Calculated properties

r2SCAN + T-matrix and Boltzmann transport gives Ti_In in indium nitride (charge +1, no free-carrier scattering, 1e20 defects/cm³, averaged over directions) (remark: this method missed its lab check on dopants that give free carriers; the defect's scattering is probably a little low) a relative lowering of the 300 K lattice thermal conductivity of 42 % and a 1/κ_defective − 1/κ_pristine at 300 K of 6.3 m K/kW. HSE06 (partly with r2SCAN force constants) + T-matrix and Boltzmann transport predicts that N on Te's site in ZnTe [F-43m] (charge -1, no free-carrier scattering, 1e20 defects/cm³) (remark: the same calculation in r2SCAN missed its lab check on dopants that give free carriers; the defect's scattering is probably a little low) has a relative lowering of the 300 K lattice thermal conductivity of 31 % and a 1/κ_defective − 1/κ_pristine at 300 K of 25 m K/kW. HSE06 (partly with r2SCAN force constants) + T-matrix and Boltzmann transport predicts that Sr_C in diamond (carbon) (charge +1, 3 unpaired electrons, no free-carrier scattering, 1e20 defects/cm³) (remark: the same calculation in r2SCAN missed its lab check on dopants that give free carriers; leaves out scattering by the defect's spin or reorientation; from a small supercell, whose images affect the defect strongly) has a relative lowering of the 300 K lattice thermal conductivity of 83 % and a 1/κ_defective − 1/κ_pristine at 300 K of 1.9 m K/kW. PBEsol (partly with r2SCAN force constants) + T-matrix and Boltzmann transport predicts that Be_In in bixbyite indium oxide [Ia-3] (C2-symmetric In site, charge +3, Be relaxed off the site, no free-carrier scattering, 1e20 defects/cm³) (remark: the same calculation in r2SCAN missed its lab check on dopants that give free carriers; the defect's scattering is probably a little low) has a relative lowering of the 300 K lattice thermal conductivity of 25 % and a 1/κ_defective − 1/κ_pristine at 300 K of 26 m K/kW.